Calculated properties

| formula | symmetry | system | method | result |
|---|---|---|---|---|
| Ag5 Sc4 Zr1(110) surface | No. 123 | 7.1 Å film | hybrid DFT (HSE06) | DOS within ~0.2 eV of EF 0.864 states/eV per atom |
| Ag1 Au1 Mg2(110) surface | No. 225 | 6.9 Å film | HSEsol | work function Φ 4.05 eV |